Calculations on BaCuMnSe3 (space group Cmcm) with GGA-PBEsol yield a volume of 22.0 Å³/atom. Calculations on a (111)-oriented Sc2Rh6B surface (space group Fm-3m) (d_slab = 9.1 Å) with GGA-PBEsol yield a density of states within about 0.2 eV of the Fermi level of 0.942 states/eV per atom. With PET-OMAD-S (machine-learned potential), we obtain for Li2CdSiTeSe3 (space group Cm) a volume of 24.8 Å³/atom. With GGA-PBEsol, we obtain for Ti10Al3Sb3 (space group P-62m) a density of states within about 0.4 eV of the Fermi level of 0.874 states/eV per atom. With PBEsol+DMFT, we obtain for MnPt4Fe2Co3 (space group P2/m) a largest lasting moment of a d shell in the paramagnet of 3.456 μB and a largest instantaneous moment of a d shell of 3.649 μB. With r²SCAN, we obtain for a neutral Ga-on-Mg antisite (12-fold site) in Mg3ZnGa4 (space group P-1) (32-atom cell, from the pure elements) a formation energy of 0.15 eV. Calculations on Hf2Ta3Nb2C7 (space group R-3m) with MS1 yield a density of states within about 0.4 eV of the Fermi level of 0.280 states/eV per atom. With r²SCAN, we obtain for a (110)-oriented Ga7Al3 surface (space group C2/m) (d_slab = 11.5 Å) a density of states within about 0.2 eV of the Fermi level of 0.339 states/eV per atom.